## Pb2CdSnS4 (R3m)
MS-B86bl results
remark: doubtful
CBM effective mass: 0.20 mₑ

## aluminium(II) oxide (AlO) (P41212), on the lattice of GaO
MACE-MPA-0+D3(BJ) (machine-learned potential) results
VRH shear modulus G: 38.83 GPa
modulus of elasticity (Hill average): 100.6 GPa
single-crystal elastic constant C11: 102.0 GPa
single-crystal elastic constant C12: 67.14 GPa
single-crystal elastic constant C13: 62.94 GPa
single-crystal elastic constant C33: 161.6 GPa

## Zr3P (I-4)
r²SCAN results
mass per unit volume: 6.376 g/cm3
average nearest-neighbor distance: 2.715 Å
cell parameter a: 10.90 Å
unit-cell edge length c: 5.338 Å
mean P-site bond distance (CN = 9): 2.789 Å

## antifluorite rubidium(I) oxide
SevenNet-0 (machine-learned potential) results
single-crystal elastic constant C11: 57.67 GPa
single-crystal elastic constant C12: -0.98 GPa
single-crystal elastic constant C44: -4.06 GPa

## Zn6SSe2Te3 (Pmm2)
PET-OMAD-S (machine-learned potential) results
E_form: -0.53 eV per atom

## MgHf2O5 (Cmcm)
r²SCAN results
V/N: 13.1 A^3/atom

## Pd3Cu3Au2 (Cmmm), -1% biaxial strain in the (001) plane
r²SCAN results
density of electronic states g(E) within roughly 0.2 eV on either side of the Fermi level: 0.394 states/eV per atom
strain-induced change in total energy: 1.362 meV atom⁻¹
average of the two in-plane principal stresses (tension taken as positive): -1.615 GPa

## Sc2Pd4ZnIn (R-3m)
PET-OMAD-S (machine-learned potential) results
lowest optical-branch frequency at the BZ center (negative for an imaginary mode): 61.43 cm^-1

## B4BiAsSb2 (Amm2), -1.6% biaxial strain in the (001) plane
HLE17 results
median optical excitation energy: 4.788 eV

## BaAg2GeSe2Te2 (Fmm2), on the lattice of BaAg2SiSe2Te2
r²SCAN results
calculated band gap: 0.30 eV

## MoRu6 (C2/m)
PBEsol+DMFT results
largest local d moment surviving at long times in the paramagnet: 0.151 μ_B
max. d-shell μ_inst: 1.772 μ_B
quasiparticle mass renormalisation: 1.212

## Pt4CoRhCu8 (P2/m)
SOGGA results
density of electronic states g(E) within roughly 0.4 eV on either side of the Fermi level: 0.636 states/eV per atom
electron spin polarization in an energy window around E_F: -26.12 %
largest atomic spin magnetic moment: 1.655 μ_B

## HfZr2STe5 (Cm), -1% biaxial strain in the (001) plane
r2SCAN+rVV10 results
calculated band gap: 0.00 eV

## Ti2In (Cmcm)
HSE results
density of electronic states g(E) within roughly 0.2 eV on either side of the Fermi level: 0.508 states/eV per atom

## carbon dioxide (CO2) (Pa-3), at 3 GPa
GW (G0W0@PBE) results
calculated E_g^dir: 10.63 eV

## Ti2Co3Al (R-3m)
r²SCAN results
density of electronic states g(E) within roughly 0.2 eV on either side of the Fermi level: 0.855 states/eV per atom
VRH shear modulus G: 105.8 GPa
modulus of elasticity (Hill average): 269.6 GPa
single-crystal elastic constant C11: 370.7 GPa
single-crystal elastic constant C12: 107.3 GPa
single-crystal elastic constant C13: 123.7 GPa